Calculated properties

Ir$_{3}$Si$_{2}$ in C2/m by HSE06 -> volume 14 Å3/atom
SrCaSeTe in R3m by v2-sregTM -> electron effective mass m* 0.39 mₑ
Mg$_{2}$HgO$_{3}$ in C2/m by r2SCAN+D3(BJ)-ATM -> volume 12 Å3/atom
AgHI$_{2}$ in I4/mcm, with the lattice vectors of KHI$_{2}$ by HSE06 -> computed minimum direct energy gap 1.936 eV